Calculated properties

wurtzite AlN, Li–Ca defect pair (Li_Al–Ca_Al), charge 0, spin 1/2, about C1 symmetry, nucleus: N with 4 Al at 1.86 to 1.90 Å, 2.84 Å from the atom with the most spin
functional: DD-PBE0 on HSE06 geometries
isotropic ¹⁴N hyperfine coupling a: 5.05 MHz
axial ¹⁴N hyperfine coupling b (A∥ = a + 2b): 1.40 MHz
quadrupole coupling eQVzz/h of ¹⁴N: 0.20 MHz
net spin on the atom (in its Voronoi cell): 0.025 electrons